First-principles data

LaYGeI₂ [R3m, No. 160] | SevenNet-0+D3(BJ) (machine-learned potential) | E_f -1.48 eV atom⁻¹
Al₂PBi [R3m, No. 160] | DFT (PBE) | calculated band gap 0.00 eV
samarium metal [R3̄m, No. 166], (0001) slab, 6.1 Å film | DFT (PBE) | work function Φ 2.89 eV [experiment: Sm (rhombohedral, R-3m): work function 2.7 eV]
TiW₂ [C2/m, No. 12], (110) slab, 7.8 Å film | DFT-LDA | work function Φ 4.15 eV
CuMnAs [P4/nmm, No. 129], (100) slab, 8.9 Å film | DFT (PBEsol) (remark: not the ground state) | density of states N(E) averaged over approximately EF ± 0.2 eV 0.632 states/eV per atom | near-EF spin polarization -9.34 % | largest atomic spin magnetic moment 3.130 Bohr magnetons
PtCu₂Al₂ [C2/m, No. 12] | DFT (PBE) | lowest zone-center optical phonon frequency (negative if imaginary) 94.32 1/cm
ZnCdGa₄O₈ [F4̄3m, No. 216] | revPBE (remark: doubtful: it includes the strain energy of another functional's geometry) | E_f -1.52 eV atom⁻¹
elemental silicon-I, (110) slab, 11.5 Å film, hydrogen-capped | HSE06@PBE | calculated smallest valence-to-conduction band gap at the same k-point 1.590 eV [experiment: bulk Si (Fd-3m): smallest direct gap 3.4 eV (300 K)]
RuWO₅ [Amm2, No. 38], (010) slab, 3.9 Å film | DFT (PBEsol) | E_surf 0.60 J m-2
In₂Al₂Ga₄As₅N₃ [Pm, No. 6] | PET-MAD-S 1.6 (machine-learned potential) | K0 87 GPa
ZrTiSi₄ [Pmmn, No. 59], (010) slab, 3.6 Å film | DFT-LDA | work function Φ 4.39 eV
InGa2PAs2 [P3m1], (11-20) surface, 8.2 Å film | PBE0 | calculated smallest valence-to-conduction band gap at the same k-point 2.489 eV